compound  space group  functional  elastic constant C13 [GPa]  elastic constant C33 [GPa]  elastic constant C44 [GPa]  ν_VRH  longitudinal sound speed in the polycrystalline material [km s⁻¹]  polycrystalline transverse sound velocity [km s⁻¹]  measured
Mg3Cd3Se4Te2  No. 156  r2SCAN  30.94  76.35  13.17  0.349  3.818  1.840  -
D022 titanium trialuminide  -  r2SCAN  49.88  235.7  104.1  0.173  8.452  5.316  C13 45.5 GPa (tetragonal, single crystal), C33 217.5 GPa (tetragonal, single crystal), C44 92 GPa (tetragonal, single crystal), Poisson's ratio 0.18